{"formula": "SmBiAl2Mo2O12", "sg": "P21", "case": "temperature: 300", "xc": "Boltzmann equation in the hybrid HSE06", "mean lattice thermal conductivity in HSE06 at 300 K [W/(m K)]": 2.36, "lattice thermal conductivity in its worst direction at 300 K by the Boltzmann equation in HSE06 [W/(m K)]": 1.79, "ratio of the best direction's lattice thermal conductivity to the worst's at 300 K by the Boltzmann equation in HSE06": 1.58, "mean width of the phonons, as a share of their frequency, in HSE06 at 300 K [%]": 2.7, "share of the lattice thermal conductivity that is tunnelling between modes at 300 K by the Boltzmann equation in HSE06 [%]": 32.43}